We ran r²SCAN on a (001)-oriented surface of CoMn2Ge [Imm2, #44] (MnGe-terminated, with MnCo beneath) and found that its work function φ is 4.04 eV.

When a (110)-oriented surface of rocksalt NaBr [Fm-3m, #225] (terminated by half a plane of NaBr, with NaBr beneath) is calculated with r²SCAN+rVV10, the mean in-plane tensile surface stress is 0.2 N/m.

When F on O's site in MgTi2O2(PO4)2 [P21/c] (site 4e at 0.23 0.16 1.0) is calculated with r²SCAN with HSE06 band edges (remark: further charges may be stable; Its formation energy is below zero at every Fermi level, so either the crystal takes up this defect in bulk, or a competing phase that would limit it isn't listed), the (+/0) CTL above the VBM is 3.50 eV and the (+/0) CTL below the CBM is 1.57 eV.

When Li on the Ca site (Li(Ca)) in HfCa6O8 [Fm-3m, #225] (at the chemical potential limit most favorable to the defect) is calculated with r²SCAN with HSE06 band edges (remark: further charges may be stable), the formation energy in the +1 charge state with the Fermi level at the valence band maximum is 1.99 eV, the formation energy in the 0 charge state with the Fermi level at the valence band maximum is 1.75 eV and the formation energy in the -1 charge state with the Fermi level at the valence band maximum is 2.90 eV.

We ran r²SCAN+rVV10 on Li2CdC2O6 [R-3, #148] and found that its nearest-neighbour C–O distance is 1.29 Å, its nearest-neighbour Li–O distance is 1.93 Å and its nearest-neighbour Cd–O distance is 2.28 Å.

We ran r²SCAN on a random alloy of Ca0.492La0.508 [Fm-3m] and found that its average first-neighbour Ca–Ca interatomic distance is 3.85 Å, its average first-neighbour Ca–La interatomic distance is 3.90 Å and its average first-neighbour La–La interatomic distance is 3.74 Å.

When a Ta self-interstitial (Ta(i)) in TaBi3O7 [P-1, #2] is calculated with r²SCAN with HSE06 band edges (remark: further charges may be stable), the (5+/4+) CTL above the VBM is 2.42 eV, the (5+/4+) CTL below the CBM is 1.30 eV, the (4+/+) CTL above the VBM is 2.57 eV and the (4+/+) CTL below the CBM is 1.16 eV.

We ran r²SCAN with HSE06 band edges on C on the O site (C(O)) in Ta3NaO8 [Ibam, #72] (Wyckoff position 16k (0.19, 0.36, 0.3), at the defect's most favourable chemical potential limit) (remark: further charges may be stable) and found that its formation energy in the -2 charge state with the Fermi level at the valence band maximum is 10.44 eV.

We ran r²SCAN with HSE06 band edges on S vacancy in Ag2InGaS4 [I-4] (in the growth that favours it most) and found that its formation energy in the +2 charge state with the Fermi level at the valence band maximum is 0.44 eV, its formation energy in the 0 charge state with the Fermi level at the valence band maximum is 1.78 eV, its formation energy in the -1 charge state with the Fermi level at the valence band maximum is 3.35 eV and its formation energy in the -2 charge state with the Fermi level at the valence band maximum is 5.45 eV.

We ran HSE on Sn on In's site in InGa2As3 [Cc] and found that its (+/0) CTL above the VBM is 1.01 eV and its (+/0) CTL below the CBM is 0.00 eV.

When C on O's site in KNa2P3O9 [P-1] (site 2i at 0.15 0.87 0.35) is calculated with r²SCAN with HSE06 band edges, the N_unpaired (q = +2) is 0.00, the N_unpaired (q = +1) is 1, the N_unpaired (q = 0) is 0.00, the N_unpaired (q = -1) is 1 and the N_unpaired (q = -2) is 0.00.

We ran r²SCAN+rVV10 with HSE06 band edges on N vacancy in C4H6N8S2 [P21/c] (site 4e at 0.07 0.72 0.49, in equilibrium with the phases into which the crystal would decompose) (remark: further charges may be stable) and found that its formation energy (E_F = E_g/2) is 0.79 eV.

When N on the O site (N(O)) in pectolite (NaCa2Si3O9H) (2i site at (0.23, 0.59, 0.6), under the growth conditions most favorable for the defect) is calculated with r²SCAN with HSE06 band edges, the formation energy (E_F = E_g/2) is 3.10 eV.

When Ga vacancy in Ag2Ga2Te3Se [C2] (in the growth that favours it most) is calculated with r²SCAN+rVV10 with HSE06 band edges (remark: further charges may be stable), the formation energy (E_F = E_g/2) is 1.53 eV.

When a Te self-interstitial (Te(i)) in monoclinic Bi2Te4O11 (at the chemical potential limit most favorable to the defect) is calculated with r²SCAN with HSE06 band edges, the formation energy in the +4 charge state with the Fermi level at the valence band maximum is -5.10 eV, the formation energy in the +3 charge state with the Fermi level at the valence band maximum is -2.55 eV, the formation energy in the +2 charge state with the Fermi level at the valence band maximum is -0.98 eV, the formation energy in the +1 charge state with the Fermi level at the valence band maximum is 1.46 eV, the formation energy in the 0 charge state with the Fermi level at the valence band maximum is 3.19 eV and the formation energy in the -1 charge state with the Fermi level at the valence band maximum is 5.58 eV.

When a (111)-oriented surface of monoclinic In2Ge2O7 (O-terminated, with InO beneath) is calculated with r²SCAN, the E_SS − E_V (filled surface states) is 0.71 eV and the mean in-plane tensile surface stress is 0.1 N/m.

When C on O's site in CaNb2O4 [Pbcm] (site 8e at 0.01 0.14 0.5, in the growth that favours it most) is calculated with r²SCAN with HSE06 band edges (remark: further charges may be stable), the formation energy in the -2 charge state with the Fermi level at the valence band maximum is 4.12 eV.

We ran r²SCAN on a (001)-oriented surface of CuAgPO4 [Pbca, #61] (Ag-terminated, with O beneath) and found that its E_surf is 0.58 J/m^2.

We ran r²SCAN on the (001) surface of BeZnSn2As4 [I-4] (ending in half a plane of As over BeSn, from the bulk band edges) and found that its E_vac − E_CBM is 4.35 eV.

We ran r²SCAN on Ru2ThSi2 [I4/mmm, #139] and found that its N(E_F) with SOC is 0.46 per eV per atom.

When N on O's site in Sr2Zn2O2SeS [P3m1] (site 1c at 2/3 1/3 0.43) is calculated with r²SCAN with HSE06 band edges, the N_unpaired (q = +1) is 2, the N_unpaired (q = 0) is 1 and the N_unpaired (q = -1) is 0.00.

When Rh on the Zn site (Rh(Zn)) in GaInZnO4 [R3m, #160] is calculated with r²SCAN with HSE06 band edges (remark: further charges may be stable), the N_unpaired (q = +3) is 0.00, the N_unpaired (q = +2) is 1, the N_unpaired (q = +1) is 2 and the N_unpaired (q = 0) is 1.

We ran HSE on a (001)-oriented surface of UBaO4 [Pbcm, #57] (terminated by half a plane of BaO, with O beneath, from the bulk band edges) and found that its ionization potential is 5.39 eV.

When a dilute Al solute in MnPt [P4/mmm] is calculated with r²SCAN (remark: it replaces Mn), the E_sol at the solubility limit is 0.33 eV and the solute misfit volume is -0.1 Å³ per solute atom.

We ran r²SCAN+rVV10 on a (30-1)-oriented surface of CdHgTe2 [Cm, #8] (terminated by half a plane of CdHgTe2, with CdHgTe2 beneath) and found that its mean surface energy γ is 0.36 J/m^2, its E_SS − E_V (filled surface states) is 0.20 eV and its average of the principal surface stresses (mean of both faces, tension positive) is 0.2 N/m.

When a defect pair of La on the Ca site and O on the F site (La(Ca)–O(F)) in CaF2 [Fm-3m, #225] is calculated with HSE (remark: the host may rearrange around La_Ca–O_F(-2); the host may rearrange around La_Ca(-1)), the E_b (positive = bound) for La(Ca)^- + O(F)^- → (La(Ca)–O(F))^2- is 0.07 eV.

When a (100)-oriented surface of melilite-type Be2Pr2GeO7 (O-terminated, with Pr beneath) is calculated with r²SCAN, the outward relaxation of surface O atoms relative to the slab center is 0.03 Å.

We ran r²SCAN+rVV10 with HSE06 band edges on a C vacancy (V(C)) in C12H12CdCl2N2O2 [P-1, #2] (Wyckoff site 2i, x = 0.41, y = 0.83, z = 0.52) and found that its N_unpaired (q = +1) is 1 and its N_unpaired (q = 0) is 0.00.

When a N vacancy (V(N)) in Al7GaN8 [Cm, #8] (Wyck. 4b, frac. coords. 0.15 0.25 0.17) is calculated with r²SCAN with HSE06 band edges, the (3+/2+) CTL above the VBM is 0.76 eV, the (3+/2+) CTL below the CBM is 4.47 eV, the (2+/+) CTL above the VBM is 0.85 eV, the (2+/+) CTL below the CBM is 4.38 eV, the (+/0) CTL above the VBM is 4.00 eV and the (+/0) CTL below the CBM is 1.22 eV.

We ran r²SCAN on the (001) surface of γ''-NbNi3 [I4/mmm] (ending in NbNi over 2 Ni) and found that its work function φ is 4.29 eV.

When the (011) surface of Y2IrO6 [P21/c] (ending in O over Y, O and O) is calculated with r²SCAN, the unoccupied surface-state position below the conduction band edge is 0.17 eV and the mean in-plane tensile surface stress is -0.3 N/m.

When the (10-11) surface of Ce3TiSb5 [P63/mcm] (ending in CeSb over Sb and, on the other side, ending in Sb over Ce) is calculated with r²SCAN+rVV10, the mean surface energy γ is 1.07 J/m^2 and the average of the principal surface stresses (mean of both faces, tension positive) is 0.6 N/m.